Si on Ga's site in GaAl3N4 (Cm) (in the growth that favours it most) was studied in r2SCAN with HSE06 band edges, where its formation energy at the VBM for charge state +1 equals -2.76 eV and its formation energy at the VBM for charge state 0 equals 2.07 eV.